Simulation summary

step from cyclo[C(CH)CCCCHCH]* and O* (initial state) to cyclo[C(C)CCCCHCH]* and OH* (final state) on the Ru(10-15) facet / harmonic transition-state theory on optB88-vdW//rev-vdW-DF2 (remark: the same calculation in rev-vdW-DF2 missed its lab check on barriers) / log10 of the forward reaction rate per site in s⁻¹ at unit coverages and 200 °C: -3.1 / log10 of the forward reaction rate per site in s⁻¹ at unit coverages and 300 °C: -0.3 / log10 of the forward reaction rate per site in s⁻¹ at unit coverages and 400 °C: 1.7 / log10 of the reverse rate coefficient in s⁻¹ per surface site at 300 °C, for unit coverages of the reacting species: 3.1
Zn–ligand bond cleavage in Zn(N(CH<sub>3</sub>)<sub>2</sub>)* to give Zn* + N(CH<sub>3</sub>)<sub>2</sub>* on Mo(110) / harmonic transition-state theory on RPBE//rev-vdW-DF2 (remark: the saddle has no imaginary mode on a rigid slab; the barrier may be too low, as DFT didn't follow the whole path) / lg(k<sub>fwd</sub>/s⁻¹) at 200 °C: 13.0 / lg(k<sub>fwd</sub>/s⁻¹) at 300 °C: 13.1 / lg(k<sub>fwd</sub>/s⁻¹) at 400 °C: 13.1 / log10 of the reverse rate coefficient in s⁻¹ per surface site at 300 °C, for unit coverages of the reacting species: 9.1